First-principles data

1. Dy2O3 in Ia-3, no. 206, Be substitutional on Dy, lattice site of multiplicity 8 and Wyckoff letter a, bonded to 6 O, bond lengths averaging 2.28 Å: DD-RSH-CAM (remark: this charge state isn't settled) shortest Be–O bond length, q = -1 1.58 Å, off-centre displacement of the Be atom at charge -1 1.03 Å
2. bare Ru(0001), Zn atom (bonded to 2 C, and to 2 Ru of the surface) of intact adsorbed ZnMe2, coverage 0.99 per nm²: RPBE ΔSCF on r2SCAN+rVV10 geometries (remark: its lab check passed, but had no case like this; its calibration, in a metal, may not carry over; at best metastable, as a reacted form is lower) Zn 2p3/2 BE (vs. E_F, one-point calibration to experiment) 1021.40 eV
3. α-quartz O2Si, Hf-P pair (Hf(Si)–P(Si)), minimum-energy configuration at every charge state: DD-r2SCAN (remark: not checked against measurements) lowest eigenvalue of the elastic dipole tensor in charge state +1, with the Fermi level at the VBM (positive for lattice expansion) -4.0 eV, second-largest principal value of the elastic dipole tensor P_ij at q = +1 with the Fermi level at the valence band edge (positive sign for expansion) 3.3 eV, maximum principal elastic dipole, charge +1, E_F − E_VBM = 0 (positive for expansion) 9.3 eV
4. B-O5Ta2, Br substitutional on O, 4e position, CN = 2 (Ta), average neighbour distance 1.91 Å: r2SCAN shortest Br–O bond length, q = +7 1.77 Å, off-centre displacement of the Br atom at charge +7 2.10 Å
5. monoclinic HfO2 in P21/c, no. 14, Nb-Sc pair (Nb(Hf)–Sc(Hf)), charge +1, spin 1/2, about C1 symmetry, nucleus: Nb with 7 O at 1.88 to 2.28 Å, part of the defect, 4.27 Å from the atom with the most spin: HSE06 (remark: not checked against measurements) ⁹³Nb quadrupolar coupling constant (C_Q) -55.9 MHz, electric field gradient asymmetry parameter 0.31
6. Sn-doped polar orthorhombic HfO2 (Pca2₁) with Sn on 6.25% of cation sites, film orientation (111), biaxial strain -2%, one Hf30Sn2O64 SQS, switching path: uniform, polar ↔ spacer layer swap: r2SCAN (remark: not checked against measurements; another path to the same state is lower) polarisation switching barrier 53.8 meV per formula unit
7. amorphous Ga-Zn oxide (Ga:Zn = 2:1), O atom (bonded to 2 Ga and 1 Zn; 2.83 Å from the defect) at interstitial H (charge -1; as H on metal; nearest metals Ga at 1.6 Å, Ga at 2.5 Å, Ga at 2.9 Å, Ga at 3.0 Å and Ga at 3.2 Å): r2SCAN (remark: such values missed their lab check; a learned potential made the glass; usually not the lowest form at this charge) C_Q (e²qQ/h) of ¹⁷O 6.06 MHz, quadrupolar asymmetry parameter η_Q 0.34
8. Cl-precovered Ir(111) (7.8 Cl per nm²) with adsorbed SiH4, slab area 1.03 × 10⁻¹⁴ cm² per cell: rev-vdW-DF2 (remark: this method missed its lab check on clean surfaces; a pose with a barely broken bond is lower; an adsorbed state may be short-lived; only a state on top of the layer, and a chemisorbed one may have been missed; it may split as it lands; the search may have missed a lower arrangement of the layer) adsorption energy E_ads (negative = bound) -0.18 eV